First-principles data

Calculations on In2PtCu3Ce4 (space group Amm2) with HSE06 (remark: doubtful: it includes the strain energy of another functional's geometry) yield an energy of formation of -0.48 eV per atom.
Calculations on PbSnTi2Ta4 (space group C2) with SevenNet-0 (machine-learned potential) yield an energy of formation of -0.01 eV per atom.
With r2SCAN+SOC, we obtain for Pd2Pt4Nb (space group C2/m) an energy of formation of -0.39 eV per atom.
With r2SCAN+SOC, we obtain for Ti6TaIn5 (space group Cmmm) (remark: doubtful: it includes the strain energy of another functional's geometry) an energy of formation of -0.20 eV per atom.